DFT results

Formula, Space group, System, Method, Work function [eV]
AuCuGaSc (110), F-43m, 4.5 Å film, EV93, 3.42
Al₄GaPt (110), I4₁/amd, 6.3 Å film, r2SCAN meta-GGA, 4.68
Cu₂HfTi₃ (110), P4mm, 8.4 Å film, HSE06 hybrid DFT, 4.09
Mn₃RhTe₈, R-3m, "2D slab, 1 layer", r2SCAN meta-GGA, 4.92
Ge₂Mg₃ (101), P4₃2₁2, 9.9 Å film, DFT-LDA, 4.02
N₄NbTi₄ (100), I4/m, 10.0 Å film, HSE03, 2.79
PtSe₄Sn, -, "substitutional Al on the Sn site (AlSn) in a sheet, 25% Al", WC, 5.74
Au₃In₃Sn (10-11), R-3, 13.1 Å film, HSE06 hybrid DFT, 4.19
Hf₆NiSe₂ (10-10), P-62m, 6.3 Å film, r2SCAN meta-GGA, 3.83
AgAlSe2, R-3m, "(10-10) surface, 5.4 Å film", r2SCAN meta-GGA, 5.09
SrRuPF, P4/nmm, "(100) surface, 6.0 Å film", HSE06 hybrid DFT, 3.51
Au₃Cu₂, -, "(001)-oriented film, about 13 Å thick ({111} on the underlying tetragonal axes), with Zn for the outermost Au", DFT (PBEsol), 4.67